First-principles data

When the band of the C-H stretch of CH2 bonded to C and N (the higher in wavenumber of 2 such; 2 modes per cell) at the reacting site after the step Hf(NEtMe)4 → Hf(NEtMe)3* + NEtMe* on bare Si(100), with buckled dimers (p(2×2)) (1.2 nm² cell) is calculated with r2SCAN+rVV10 (remark: the product may have lower forms), the intensity-weighted ⟨ν̃_harm⟩ is 3023 cm^-1, the anharmonic vibrational frequency in the Morse approximation is 2887 cm^-1 and the harmonic frequency ω of the deuterated analog (D for H) is 2233 cm^-1.